Simulation summary

[HSE12s] orthorhombic Al6Hf5NbPd4 (Amm2, no. 38) (remark: doubtful: the cell and its end members may not have kept one structure): E_mix (ref. Hf3Pd2Al3 and Nb3Pd2Al3, both P-62m) = 6.615 meV per atom